## diffusion of the interstitial H along the Σ5 (310)[001] symmetric tilt grain boundary in CsCl-type NiAl
r2SCAN results
remark: not checked against measurements
migration barrier (along [001]): 0.29 eV
migration barrier (along [1-30]): 1.07 eV
migration barrier in the easiest direction minus the bulk's: -0.27 eV
migration barrier in the easiest direction minus the bulk's, plus the segregation energy: -1.07 eV

## amorphous HfO2 surface at a coverage of 6.7 OH per nm², C atom (in C11H24HfN3; bonded to H, 2 C and Hf; one of 5 alike) of reacted HfCp(NMe2)3 (split into C9H17HfN2 (on O) and C2H7N (with H from the slab, with no bond to the surface)), θ = 0.84 nm⁻²
HSE06 ΔSCF on r²SCAN+rVV10 geometries results
remark: its lab check passed, but had no case like this; one small patch, and a learned potential made the glass; other products may be lower
core-level C 1s binding energy (from the vacuum level of the adsorbate-free surface, calibrated to one measured line): 288.37 eV

## gas-phase dissociative electron attachment e⁻ + SeMe(NHMe) → Se(NHMe)⁻ + CH3
CCSD(T)//ωB97X-D3(BJ) results
remark: not checked against measurements
thermochemical threshold energy at 0 K: 0.86 eV

## amorphous Si3N4 with 4.3 NH2 and 4.3 NH per nm², reaction NH2* + CF3COOH → O2CCF3* + NH3, 1.16 nm² cell, gas at 10 Pa
transition-state theory on ωB97M-V//r²SCAN+rVV10 results
remark: r2SCAN+rVV10 missed its lab check on sticking probabilities; its edge-sharing tetrahedra may be unusually reactive; one patch of a glass that a learned potential made; the slab has a lower form
log10 of the net rate per site in s⁻¹, ignoring competing reactions (150 °C): 2.9
log10 of the net rate per site in s⁻¹, ignoring competing reactions (250 °C): 2.2
log10 of the net rate per site in s⁻¹, ignoring competing reactions (350 °C): 1.7
log10 of the net rate per site in s⁻¹, ignoring competing reactions (450 °C): 1.4